DFT (LDA) gives monoclinic Hf2S5SeV [#8] (remark: doubtful: it includes the strain energy of another functional's geometry) a ΔE_mix vs. P-31m VHf2Se6 and P-31m VHf2S6 of 4.676 meV per atom.